Simulation summary

We ran DFT (PBE) on the (11-20) facet of molybdenum monophosphide (P-6m2) (thickness t = 11.2 Å) (remark: doubtful: it includes the strain energy of another functional's geometry) and found that its surface energy is 2.39 J/m².
When MoSi2C3 (Imm2) is calculated with DFT (PBE), the density of states within about 0.2 eV of the Fermi level is 0.449 states/eV per atom.
When the (0001) facet of 4H-germanium (6.6 Å layer with hydrogen surface passivation) is calculated with vdW-DF-C09 (remark: doubtful: it includes the strain energy of another functional's geometry), the surface energy relative to the bulk and H2 molecules is 0.325 J/m².
We ran DFT (r2SCAN) on the P_C defect (next to 6 Ta) in Ta4Zr3C7 (C2/m) (x_P = 14.3%) and found that its density of states within about 0.4 eV of the Fermi level is 0.295 states/eV per atom.
We ran DFT-LDA on the (11-20) facet of CuNi2 (P-3m1) (thickness t = 5.0 Å) and found that its density of states within about 0.2 eV of the Fermi level is 1.838 states/eV per atom, its spin polarisation near the Fermi level is -79.54 % and its largest spin moment on one atom is 0.635 μB.
We ran DFT (PBEsol) on the v_C^× defect (next to 1 Ga and 3 V) in VGaC2 (R3m) (pure-element reservoirs, 28-atom supercell) (remark: doubtful: it includes the strain energy of another functional's geometry) and found that its formation energy is 1.61 eV.
When the Cu_Hf defect in ordered Hf0.5Zr0.5O2 (I4_1/a) (1/4 substitution) is calculated with DFT (PBEsol), the lattice constant a is 5.062 Å, the lattice constant c is 10.36 Å, the mean distance from the doped site to its 4 nearest neighbours is 1.914 Å and the change in volume per atom is 0.537 %.
We ran PBE0@PBE on the (010) surface of MgZn3O4 (Cm) (4.9 Å film) and found that its electron affinity is 3.27 eV.
When the Cl_S defect (next to 3 Zr) in VZrS4 (P-6m2) (+1% biaxial strain in the (0001) plane, 1/16 doping) is calculated with DFT-LDA (remark: doubtful: it includes the strain energy of another functional's geometry), the substitution energy is -1.07 eV.
We ran rSCAN on the Sn_Al defect (next to 1 As and 3 P) in ordered AlP0.5As0.5 (R3m) (1/14 substitution) (remark: doubtful: it includes the strain energy of another functional's geometry) and found that its substitution energy is 2.34 eV.
We ran DFT (r2SCAN) on the (11-20) facet of silver cobaltite (R-3m) (thickness t = 5.7 Å) and found that its ionization potential is 4.79 eV.
When PbCs2GeI2Br4 (I4/mmm) is calculated with DFT (PBEsol), the density is 4.771 g/cm³, the mean distance to the nearest neighbour is 3.048 Å, the lattice constant a is 8.027 Å, the lattice constant c is 12.09 Å, the mean distance from I to its 2 nearest neighbours is 3.023 Å and the mean distance from Br to its 2 nearest neighbours is 2.838 Å.
We ran PBEsol+D3(BJ) on magnesium silicon arsenide (P3m1) and found that its density of states within about 0.2 eV of the Fermi level is 0.247 states/eV per atom and its mean Fermi velocity is 3.083 10⁵ m/s.
We ran DFT (PBE) on nickel (I4/mmm) (ε_biaxial = +1.5%, strain plane (001)) and found that its lattice constant a is 2.525 Å and its lattice constant c is 3.453 Å.
When the V_Ta^× defect in ditantalum silicide (I4/mcm) (24-atom cell, Ta-rich growth conditions) is calculated with DFT (PBEsol), the formation energy is 3.21 eV.
When the (10-10) facet of gamma-platinum dibismuthide (thickness t = 17.3 Å) is calculated with DFT (PBE), the surface energy is 0.66 J/m².
We ran DFT (PBEsol) on the (001) facet of epsilon-iron monosilicide (thickness t = 8.8 Å) (remark: doubtful) and found that its work function is 4.65 eV.
When InGa3AlP4As (Cm) is calculated with DFT (PBEsol), the formation energy is -0.37 eV per atom.
We ran DFT-LDA on niobium monoarsenide (I4_1md) (remark: doubtful: it includes the strain energy of another functional's geometry) and found that its formation energy is -0.74 eV per atom.
When a sheet of Pt2S2SeTe (P3m1) (3 layers) is calculated with DFT (PBE), the density of states within about 0.2 eV of the Fermi level is 0.183 states/eV per atom.
When the Sn_Al defect (site 3 of 4) in Al4TeSeS2 (P3m1) (1/16 substitution) is calculated with MACE-MPA-0 (machine-learned potential) (remark: doubtful: it includes the strain energy of another functional's geometry), the substitution energy is 0.49 eV.
We ran MS2 on a neutral Al vacancy (site 3 of 3) in GaAlAs2 (P1) (24-atom cell) (remark: doubtful) and found that its net spin moment of the cell is 1.081 μB.
When the (010) facet of Ti2ZrHfO8 (Imm2) (thickness t = 10.1 Å) is calculated with DFT (PBEsol) (remark: doubtful: it includes the strain energy of another functional's geometry), the surface energy is 0.94 J/m².
When a 2D sheet of antimony tritelluride (R-3m) (3L) is calculated with hybrid DFT (HSE06), the electron affinity is 4.31 eV.